Simulation summary

## Rh<sub>7</sub>Pt<sub>5</sub> [C2/m], gold replacing rhodium (next to 5 Pt and 7 Rh), sublattice concentration 1/21
WC results
density of states within about 0.4 eV of the Fermi energy: 1.553 states/eV per atom

## LiH<sub>3</sub>O<sub>2</sub> [C2/m]
DFT (LDA) results
calculated largest gap near E<sub>F</sub>: 4.823 eV
calculated energy gap between occupied and unoccupied states: 4.823 eV

## MgCd<sub>5</sub>S<sub>6</sub> [R3], antimony replacing sulfur (site 4 of 4), x_Sb = 4.17%
DFT (r2SCAN) results
calculated largest gap near E<sub>F</sub>: 1.136 eV
calculated energy gap between occupied and unoccupied states: 0.000 eV

## Heusler InPd2Tm
OFR2 results
density of states within about 0.4 eV of the Fermi energy: 1.496 states/eV per atom
spin polarization P close to the Fermi level: -67.18 %
maximum spin magnetic moment on a single atom: 1.513 μ_B

## YZn<sub>2</sub>Ga<sub>2</sub> [I4/mmm]
HSEsol results
bulk modulus B<sub>0</sub>: 88 GPa

## V<sub>3</sub>AlC<sub>2</sub> [P6<sub>3</sub>/mmc], neutral vanadium-on-aluminum antisite, supercell of 48 atoms
DFT (r2SCAN) results
density of states within about 0.4 eV of the Fermi energy: 0.513 states/eV per atom

## MoGa5 [C2/c]
optPBE-vdW results
density of states within about 0.4 eV of the Fermi energy: 0.280 states/eV per atom

## ZrCoGa<sub>2</sub> [Cmcm], neutral gallium-on-cobalt antisite, 32-atom simulation cell, with respect to the elemental phases
PET-OMat-S (machine-learned potential) results
formation enthalpy: 0.58 eV

## La<sub>4</sub>MgIn<sub>3</sub> [R-3m]
hybrid DFT (HSE06) results
remark: doubtful: it includes the strain energy of another functional's geometry
heat of formation: -0.55 eV/atom

## La<sub>2</sub>YSc [R3m]
BLYP results
remark: doubtful: it includes the strain energy of another functional's geometry
heat of formation: 0.08 eV/atom

## H<sub>4</sub>FeNBr<sub>3</sub> [P6<sub>3</sub>], phosphorus replacing nitrogen, sublattice concentration 1/4
hybrid DFT (HSE06) results
calculated energy gap between occupied and unoccupied states: 2.753 eV
total spin moment per cell: 16 μ_B
maximum spin magnetic moment on a single atom: 3.611 μ_B

## β-PbO, palladium replacing lead, sublattice concentration 1/16
hybrid DFT (HSE06) results
remark: doubtful: it includes the strain energy of another functional's geometry
substitution energy E<sub>sub</sub>: 1.92 eV